[B3LYP-D4/C-PCM with 12 explicit outer waters] aqueous species BOF3²⁻, T-4 geometry, singlet spin state: mean distance from boron to the coordinated fluorine atoms = 1.467 Å, mean bond length ⟨B–O_oxo⟩ = 1.370 Å, hydrogen-bond number NHB (donor: solute, acceptor: outer waters) = 0.00, number of hydrogen bonds accepted from outer-sphere water molecules = 6
[B3LYP-D4/C-PCM with 12 explicit outer waters] aqueous species BOF(OH)2²⁻, T-4 geometry, singlet spin state: mean distance from boron to the coordinated fluorine atoms = 1.501 Å, mean bond length ⟨B–O_oxo⟩ = 1.410 Å, ⟨r(B–OOH)⟩ = 1.489 Å, hydrogen-bond number NHB (donor: solute, acceptor: outer waters) = 0.00, number of hydrogen bonds accepted from outer-sphere water molecules = 7
[B3LYP-D4/C-PCM with 12 explicit outer waters] aqueous species BOF2(OH)²⁻, T-4 geometry, singlet spin state: mean distance from boron to the coordinated fluorine atoms = 1.484 Å, mean bond length ⟨B–O_oxo⟩ = 1.389 Å, ⟨r(B–OOH)⟩ = 1.473 Å, hydrogen-bond number NHB (donor: solute, acceptor: outer waters) = 1, number of hydrogen bonds accepted from outer-sphere water molecules = 6